{"compound": "ErWO4Cl", "space_group": "C2/m, no. 12", "method": "r²SCAN", "remark": "elastically unstable", "crystal density [g/cm3]": 6.30}
{"compound": "La2RuInC", "space_group": "P4/mmm, no. 123", "method": "r²SCAN", "elastic tensor component C11 [GPa]": 155, "elastic tensor component C12 [GPa]": 33.9, "elastic tensor component C13 [GPa]": 48.8, "elastic tensor component C33 [GPa]": 292, "elastic tensor component C44 [GPa]": 37.3, "elastic tensor component C66 [GPa]": 9.9}
{"compound": "Pd2NiSi", "space_group": "Cmcm, no. 63", "method": "r²SCAN", "hyperbolic window width [eV]": 0.00, "interband ε_2 averaged over 800–2500 nm": 34}
{"compound": "NaTl2Rh3F12", "space_group": "R-3m, no. 166", "method": "HSE", "computed band gap E_g [eV]": 3.2}
{"compound": "LaYS3", "space_group": "Pnma, no. 62", "method": "r²SCAN", "shear modulus of elasticity [GPa]": 37.2, "E [GPa]": 96.7, "Poisson's ratio": 0.30, "crystal density [g/cm3]": 4.58, "modulus of hydrostatic compression [GPa]": 79.0, "A^U": 0.61}
{"compound": "AgNi2TeO6", "space_group": "P1, no. 1", "method": "r2SCAN+U", "μ_Ag [μB]": 0.42}
{"compound": "ScPdCuSn", "space_group": "F-43m, no. 216", "method": "r²SCAN", "real part of the relative permittivity at 633 nm": -10, "dielectric loss factor ε″ at 633 nm wavelength": 25}
{"compound": "Ca2Fe2O7", "space_group": "Imma, no. 74", "method": "r2SCAN+U", "average Bader charge of Ca [e]": 1.61, "average Bader charge of Fe [e]": 2.02, "average Bader charge of O [e]": -1.04}
{"compound": "YScCuZn", "space_group": "F-43m", "method": "r²SCAN", "remark": "metallic, and in good metals electrons carry most of the heat", "Pugh's ratio B/G": 2.32, "speed of longitudinal sound waves [km s⁻¹]": 4.70, "shear sound velocity [km s⁻¹]": 2.46, "average sound velocity [km s⁻¹]": 2.75, "Debye temperature θ_D [K]": 303, "glass limit of κ_lat [W m-1 K-1]": 0.73}
{"compound": "Ba2NiH4", "space_group": "C2/c", "method": "r²SCAN", "electron m* at 22° relative to the c axis [m_0]": 0.83, "electron mass 13° off the [101] direction [m_0]": 1.6, "m_e*[010] [m_0]": 1.7}
{"compound": "NdCuGe2", "space_group": "Cmcm", "method": "r²SCAN", "ρλ along the worst axis [×10⁻¹⁶ Ω m²]": 40.6}
{"compound": "Ta4AuC2As", "space_group": "P-6m2", "method": "r²SCAN", "shortest Ta–C bond length [angstrom]": 2.18, "shortest Ta–As bond length [angstrom]": 2.64, "shortest Ta–Au bond length [angstrom]": 2.87}
{"compound": "Ca4PtBi", "space_group": "C2/c", "method": "r²SCAN", "5d orbital population per Pt atom (occupied states)": 9.5, "Pt 5d-band center vs. E_F (occupied states) [eV]": -3.22, "6s orbital population per Bi atom (occupied states)": 1.9, "Bi 6s-band center vs. E_F (occupied states) [eV]": -11.07, "6p orbital population per Bi atom (occupied states)": 4.9, "Bi 6p-band center vs. E_F (occupied states) [eV]": -2.54}
{"compound": "Sc2Pt2Bi", "space_group": "P4/mbm, no. 127", "method": "r²SCAN", "interband imaginary permittivity ε″ at 0.5 eV": 41, "interband imaginary permittivity ε″ at 0.75 eV": 36, "interband imaginary permittivity ε″ at 1 eV": 48, "interband imaginary permittivity ε″ at 1.25 eV": 38, "interband imaginary permittivity ε″ at 1.5 eV": 27, "interband imaginary permittivity ε″ at 2 eV": 19}
{"compound": "BaAu10Sn", "space_group": "Pmmm, no. 47", "method": "r²SCAN", "ratio of absorption cross-section to particle volume for a small sphere suspended in water at wavelengths of 400 to 700 nm [μm²/μm³]": 23, "ratio of absorption cross-section to particle volume for a small sphere suspended in water at wavelengths of 700 to 1350 nm [μm²/μm³]": 4.5}
{"compound": "KGdHgS3", "space_group": "Cmcm, no. 63", "method": "r2SCAN+rVV10", "critical temperature for antiferromagnetic order [K]": 2.5, "mean-field ordering temperature [K]": 7.0, "Weiss temperature θ_W [K]": -7.9, "width of the magnon spectrum [meV]": 0.52, "spin-wave velocity v_sw (maximum) [km s⁻¹]": 0.27}